Formula; Symmetry; Case; Theory; Remark; Result
O(2×2)/Ru(0001) surface with hcp-site O at 1/4 ML coverage; -; "C atom (in C2H6N; bonded to 3 H and N; C-N 1.47 Å) of the adsorbed product of the step Hf(NMe2)4 → Hf(NMe2)3* + NMe2*, surface concentration Γ = 0.99 nm⁻²"; r2SCAN+rVV10; the product may have lower forms; "shortest bond length C-H 1.09 Å; longest bond length C-H 1.10 Å; height above the adsorbate-free surface's top heavy atom 1.6 Å"
dissociation of adsorbed SiBrCl2 into SiCl2* and Br* on Si-terminated Mo3Si(110); -; -; rev-vdW-DF2; -; "Si-Br distance in the transition state (breaking bond) 3.02 Å; magnitude of the transition state's imaginary frequency (rigid slab) 76 cm-1; net Bader charge on the adsorbate in the transition state -0.59 e; zero-point correction to the forward barrier -0.02 eV"
4H-silicon carbide; P63mc; Na_C center, polytype 4H, h site, charge q = +3, relaxed off-site into a configuration resembling Na_i–V_C, free-carrier scattering omitted, directional average; PBEsol (partly with r2SCAN force constants) + T-matrix and Boltzmann transport; "the same calculation in r2SCAN missed its lab check on dopants that give free carriers; the defect's scattering is probably a little low; rough, as it's largely extrapolated to long waves; from a small supercell, whose images affect the defect strongly; rough, as a distortion around the defect is nearly unstable"; lattice thermal conductivity at 300 K (1e21 defects/cm³) 42.4 W/(m K)
gas-phase reaction BH2 → BH + H; -; -; a collision-limit estimate on ωB97M-V//PBE0-D3(BJ); not checked against measurements; "log10 of an upper bound on the high-pressure rate constant in s⁻¹ (200 °C) -22.1; log10 of an upper bound on the high-pressure rate constant in s⁻¹ (300 °C) -15.6; log10 of an upper bound on the high-pressure rate constant in s⁻¹ (400 °C) -10.9"
the gas-phase dissociation HfBr(NMe2)2⁻ → HfBr(NMe2) + NMe2⁻; -; -; ωB97M-V//ωB97X-D3(BJ); "not checked against measurements; the spin-orbit correction may lower a closed shell slightly too much"; dissociation energy at 0 K 3.85 eV
the gas-phase dissociation NbOF3 → NbF3 + O; -; -; r2SCAN-D4//ωB97X-D3(BJ); "not checked against measurements; a ground state's spin is unsure"; bond dissociation energy at 0 K 7.92 eV
4H-SiC (P63mc) with Ga on 6.25% of the C sites (3.0×10²¹ cm⁻³); -; periodic array of neutral dopants, site beside 4 Si (hexagonal), at the undoped r2SCAN lattice, site symmetry 3m, no spin-orbit coupling; r2SCAN; "not checked against measurements; another form is close in energy, and other methods may prefer it; the valence band edge is ill-defined"; "calculated mean energy of the lowest majority-spin impurity band in the gap (above the valence band edge) 0.87 eV; calculated bottom of the lowest majority-spin impurity band in the gap (above the valence band edge) 0.45 eV; calculated top of the lowest majority-spin impurity band in the gap (above the valence band edge) 2.31 eV; filling of the lowest majority-spin impurity band in the gap 97 %; share on Ga of the lowest majority-spin impurity band in the gap 33 %; share on Ga's neighbors of the lowest majority-spin impurity band in the gap 27 %"
gas-phase ion-pair formation e⁻ + TiCl(NMe2)2 → TiCl(NMe2)⁺ + NMe2⁻ + e⁻; -; -; ωB97M-V//ωB97X-D3(BJ); not checked against measurements; thermochemical threshold energy at 0 K 9.69 eV
hydrogenated amorphous silicon, with 10% H (modelled as H12Si108); -; reaction Si-H + HF → Si-F + H2 of one molecule with one Si-H bond, at one 1.5 Å bond picked as typical, with the attacked Si bonded to H at 1.50, Si at 2.30, Si at 2.30 and Si at 2.36 Å, and the leaving H to 1 Si; r2SCAN+rVV10; "not checked against measurements; a learned potential made the glass; some cells of the glass have a lower form"; energy of the molecule beside the bond before it reacts (relative to the free gas and the empty glass) -0.42 eV
amorphous In2O3 (a-In2O3); -; "O atom (bonded to 3 In; 2.42 Å from the defect) at interstitial H (charge +1; as a hydroxyl; nearest metals In at 2.5 Å, In at 2.6 Å, In at 2.7 Å, In at 2.8 Å and In at 3.0 Å)"; LAK on r2SCAN geometries; "such values missed their lab check; a learned potential made the glass"; quadrupole coupling C_Q of ¹⁷O 4.78 MHz
CrB-type nickel monoboride; -; (101)-oriented single crystal, current in the (101) plane at 90° to [10-1], completely diffuse boundary scattering at the surfaces; r2SCAN + a Boltzmann size-effect model; "not checked against measurements; its bulk resistivity comes from a calculation that missed its lab check"; "thin-film resistivity at 295 K (5 nm thick) 21.1 μΩ cm; thin-film resistivity at 295 K (10 nm thick) 15.6 μΩ cm; thin-film resistivity at 295 K (20 nm thick) 12.5 μΩ cm"
clean TiSi2(001) with the C54 structure; -; pyridine adsorbed, A = 1.57 nm², P = 10 Pa; transition-state theory on optB88-vdW//r2SCAN+rVV10; "not checked against measurements; the slab has a lower form"; log10 of the equilibrium fractional coverage by the intact molecule, ignoring reactions (250 °C) -0.4